Simulation summary

When Si substituting for Ga in Sc4Pt3Ga (R-3m) (1 in 4) is calculated with HSE, the electronic density of states near the Fermi level (within about 0.4 eV) is 0.429 states/eV per atom.
When a gadolinium dopant on a molybdenum site (Gd_Mo) in MoO₅V (P4/n) (1 in 4) is calculated with r²SCAN (remark: doubtful: the average over energy may be far from the value at the Fermi level itself, and can even change the other way), the electronic density of states near the Fermi level (within about 0.4 eV) is 0.163 states/eV per atom.
When AlAu₄Ba₂Ge₃ (P4̄m2) is calculated with MS0, the electronic density of states near the Fermi level (within about 0.4 eV) is 0.442 states/eV per atom.
When Cu₄Sc₃Sn₂ (P31m) is calculated with r²SCAN+rVV10, the electronic density of states near the Fermi level (within about 0.4 eV) is 0.539 states/eV per atom.
We ran GGA-PBEsol on a neutral titanium-on-zinc antisite defect (TiZn) in NTi₃Zn (Pm3̄m) (35-atom cell) and found that its electronic density of states near the Fermi level (within about 0.4 eV) is 0.717 states/eV per atom.
When Ge substituting for C (site 4 of 6) in Ta4NbV3C8 (Pmm2) (1 in 16) is calculated with HISS, the electronic density of states near the Fermi level (within about 0.4 eV) is 0.239 states/eV per atom.
When a neutral nitrogen-on-carbon antisite defect (NC) in CN₂Nb₃ (R32) (48-atom cell) is calculated with r²SCAN, the electronic density of states near the Fermi level (within about 0.4 eV) is 0.340 states/eV per atom.
We ran GGA-PBEsol on a neutral silicon-on-nickel antisite defect (SiNi) in Mg₂Ni₃Si (R3̄m) (24-atom cell) and found that its electronic density of states near the Fermi level (within about 0.4 eV) is 0.451 states/eV per atom.
When AlV₅ (Cmmm) is calculated with WC, the electronic density of states near the Fermi level (within about 0.4 eV) is 1.111 states/eV per atom.
When a phosphorus dopant on a sulfur site (PS) (next to 3 W) in ordered W₀.₅Mo₀.₅STe (P2₁/m) (1 in 8) is calculated with r²SCAN+rVV10, the electronic density of states near the Fermi level (within about 0.4 eV) is 0.348 states/eV per atom.
We ran mBEEF on a neutral iridium-on-copper antisite defect (IrCu) in Cu₃IrMg₂ (R3̄m) (24-atom cell) and found that its electronic density of states near the Fermi level (within about 0.4 eV) is 0.466 states/eV per atom.
When an aluminum dopant on a boron site (AlB) in B₂Rh₃Y (P6/mmm) (1 in 12) is calculated with r²SCAN, the electronic density of states near the Fermi level (within about 0.4 eV) is 0.352 states/eV per atom.
When neutral interstitial helium (Heᵢ) in RuY₈ (P6̄2m) (27-atom cell) is calculated with HSE, the electronic density of states near the Fermi level (within about 0.4 eV) is 0.948 states/eV per atom.
We ran vdW-DF3-opt1 on a neutral germanium-on-niobium antisite defect (GeNb) in Ge₂Nb (P6₄22) (27-atom cell) and found that its electronic density of states near the Fermi level (within about 0.4 eV) is 0.375 states/eV per atom.
When a magnesium dopant on a titanium site (MgTi) (site 1 of 3) in C₆NbTi₅ (P3̄m1) (1 in 20) is calculated with r²SCAN, the electronic density of states near the Fermi level (within about 0.4 eV) is 0.189 states/eV per atom.
We ran GGA-PBEsol on an aluminum dopant on a tin site (AlSn) (site 1 of 2) in MgPbS₃Sn (P3m1) (1 in 8) and found that its electronic density of states near the Fermi level (within about 0.4 eV) is 0.111 states/eV per atom.
We ran r²SCAN on a tungsten dopant on a zirconium site (WZr) (next to 4 Hf, 4 Zn and 4 Zr) in HfZn₃Zr₄ (P4/mmm) (1 in 16) and found that its electronic density of states near the Fermi level (within about 0.4 eV) is 0.775 states/eV per atom.
We ran r²SCAN on Cr₆Ge₅NbSn (P6̄m2) and found that its electronic density of states near the Fermi level (within about 0.4 eV) is 0.860 states/eV per atom.
When an iodine dopant on a selenium site (ISe) (next to 3 Zr) in PtSe₂Te₂Zr (P3m1) (1 in 8) is calculated with HSE06+D3(BJ), the electronic density of states near the Fermi level (within about 0.4 eV) is 0.206 states/eV per atom.
When AlCr (P4/nmm) is calculated with rVV10, the electronic density of states near the Fermi level (within about 0.4 eV) is 0.592 states/eV per atom.
When a niobium dopant on a hafnium site (NbHf) in Bi₅HfLa₃ (P6₃/mcm) (1 in 4) is calculated with HSE (remark: doubtful), the electronic density of states near the Fermi level (within about 0.4 eV) is 0.240 states/eV per atom.
When a neutral lanthanum vacancy (VLa) (next to 1 Cu, 3 La and 12 Pd) in CuLa₃Pd₈ (Cm) (36-atom cell) is calculated with r²SCAN-L, the electronic density of states near the Fermi level (within about 0.4 eV) is 0.465 states/eV per atom.
We ran GGA-PBEsol on a neutral cobalt-on-iron antisite defect (CoFe) in CoFeSb₄ (P2/m) (24-atom cell) and found that its electronic density of states near the Fermi level (within about 0.4 eV) is 0.459 states/eV per atom, its spin polarization near EF is -9.84 %, its total spin moment per cell is 1.81 μB and its maximum local spin moment is 0.740 μB.
When Au₇Ca₆Ga (P1) (middle pair) is calculated with r²SCAN, the electronic density of states near the Fermi level (within about 0.4 eV) is 0.457 states/eV per atom.
When Ru substituting for Ir in IrO2 (P42/mnm) (1 in 8) is calculated with WC, the electronic density of states near the Fermi level (within about 0.4 eV) is 0.473 states/eV per atom.
We ran BEEF-vdW on a magnesium dopant on a scandium site (MgSc) in Rh₃ScY₂ (P4/mmm) (1 in 4) and found that its electronic density of states near the Fermi level (within about 0.4 eV) is 0.464 states/eV per atom.
We ran r²SCAN on a neutral iron-on-germanium antisite defect (FeGe) in Fe₅Ge (P3̄m1) (36-atom cell) and found that its electronic density of states near the Fermi level (within about 0.4 eV) is 0.527 states/eV per atom, its spin polarization near EF is -31.95 %, its total spin moment per cell is 80.63 μB and its maximum local spin moment is 2.865 μB.
We ran r²SCAN on a neutral ruthenium-on-rhodium antisite defect (RuRh) (site 1 of 2) in Al₄Rh₃Ru (Pmmm) (32-atom cell) and found that its electronic density of states near the Fermi level (within about 0.4 eV) is 0.218 states/eV per atom.
When a neutral manganese vacancy (VMn) (next to 4 Fe and 4 Mn) in CoFe₄Mn₃ (C2/m) (32-atom cell) is calculated with GGA-PBEsol (remark: doubtful), the electronic density of states near the Fermi level (within about 0.4 eV) is 1.178 states/eV per atom, the spin polarization near EF is 25.80 %, the total spin moment per cell is 51.88 μB and the maximum local spin moment is 2.411 μB.
When a rhenium dopant on a ruthenium site (ReRu) in pyrochlore Ca₂O₇Ru₂ (1 in 8) is calculated with r²SCAN (remark: doubtful: two programs disagree under PBEsol), the electronic density of states near the Fermi level (within about 0.4 eV) is 0.277 states/eV per atom, the total spin moment per cell is 2.994 μB and the maximum local spin moment is 1.486 μB.
We ran r²SCAN on Zr3Cu5 (P4/mmm) and found that its electronic density of states near the Fermi level (within about 0.4 eV) is 0.621 states/eV per atom.
We ran HISS on α-Ti and found that its electronic density of states near the Fermi level (within about 0.4 eV) is 0.637 states/eV per atom.